First-principles data

With DFT-r2SCAN, we obtain for LaZn2GeC (Cmcm) a maximum first-shell C–neighbour separation r_max of 1.965 Å.
With r²SCAN+D3(BJ), we obtain for C11H12FIN4O3 (P1) (at 0.5 GPa) a maximum first-shell C–neighbour separation r_max of 1.431 Å and a (V − V0)/V0 of -3.564 %.
With r²SCAN+rVV10, we obtain for CSe2 (Cmce) (at 1.5 GPa) a maximum first-shell C–neighbour separation r_max of 1.693 Å and a (V − V0)/V0 of -11.85 %.
With r²SCAN+D3(BJ), we obtain for C9H8BrNO (P-1) (at 2 GPa) a maximum first-shell C–neighbour separation r_max of 1.499 Å and a (V − V0)/V0 of -10.11 %.
With r²SCAN+D3(BJ), we obtain for C5H13N3O3 (P-1) (-2% biaxial strain in the (001) plane) a maximum first-shell C–neighbour separation r_max of 1.314 Å and a strain perpendicular to the (001) plane of 1.527 %.
Calculations on C6H8I4Hg2N2 (P-1) (at 8 GPa) with r²SCAN+D3(BJ) yield a maximum first-shell C–neighbour separation r_max of 1.465 Å and a (V − V0)/V0 of -25.28 %.
With r²SCAN+D3(BJ), we obtain for C5H5Br5 (P21/c) (at 2 GPa) a maximum first-shell C–neighbour separation r_max of 1.090 Å and a (V − V0)/V0 of -10.88 %.
Calculations on C10H11NTe (P-1) (at 2 GPa) with r²SCAN+D3(BJ) yield a maximum first-shell C–neighbour separation r_max of 1.412 Å and a (V − V0)/V0 of -11.47 %.
With HSE06+D3, we obtain for C2H2N2O (Pnma) (at 3 GPa) a maximum first-shell C–neighbour separation r_max of 1.469 Å and a (V − V0)/V0 of -15.19 %.
With HSE06+D3, we obtain for C2H8N2 (P21/c) (at 2 GPa) a maximum first-shell C–neighbour separation r_max of 1.093 Å and a (V − V0)/V0 of -10.65 %.
With HSE06+D3, we obtain for alpha-CF4 (C2/c) (at 2 GPa) a maximum first-shell C–neighbour separation r_max of 1.324 Å and a (V − V0)/V0 of -14.42 %.
With r²SCAN+D3(BJ), we obtain for C18H14O2Se2 (P-1) (-0.75% biaxial strain in the (010) plane) a maximum first-shell C–neighbour separation r_max of 1.417 Å and a strain perpendicular to the (010) plane of 0.436 %.
Calculations on C6H3I3 (P212121) (at 3 GPa) with HSE06+D3 yield a maximum first-shell C–neighbour separation r_max of 1.387 Å and a (V − V0)/V0 of -20.38 %.
With DFT-r2SCAN, we obtain for Ge2Sn3C3 (Pm) (+1.5% uniaxial strain along [100]) a maximum first-shell C–neighbour separation r_max of 2.255 Å and an avg. transverse strain εT of -0.420 %.
With r²SCAN+D3(BJ), we obtain for C2H9N11O8 (C2/c) (at 2 GPa) a maximum first-shell C–neighbour separation r_max of 1.367 Å and a (V − V0)/V0 of -6.634 %.
Calculations on C5FeO5 (C2/c) (at 2 GPa) with HSE06+D3 yield a maximum first-shell C–neighbour separation r_max of 1.146 Å and a (V − V0)/V0 of -12.91 %.
Calculations on C16F8I2 (P21/c) (at 2 GPa) with r²SCAN+D3(BJ) yield a maximum first-shell C–neighbour separation r_max of 1.411 Å and a (V − V0)/V0 of -10.91 %.
Calculations on C14H4S12 (P-1) (+2% uniaxial strain along [010]) with HSE06+D3 yield a maximum first-shell C–neighbour separation r_max of 1.348 Å and an avg. transverse strain εT of -0.379 %.
Calculations on C20H16Br2 (P-1) (-0.75% biaxial strain in the (001) plane) with HSE06+D3 yield a maximum first-shell C–neighbour separation r_max of 1.485 Å and a strain perpendicular to the (001) plane of 0.117 %.
Calculations on C4H2N10O7 (Pc) (at 1.5 GPa) with rVV10 yield a maximum first-shell C–neighbour separation r_max of 1.448 Å and a (V − V0)/V0 of -6.602 %.
With r²SCAN+D3(BJ), we obtain for C12H16NiO2S8 (P-1) a maximum first-shell C–neighbour separation r_max of 1.393 Å.
With DFT-r2SCAN, we obtain for C14H18Br2At2N2 (P-1) (at 1.5 GPa) a maximum first-shell C–neighbour separation r_max of 1.485 Å and a (V − V0)/V0 of -14.05 %.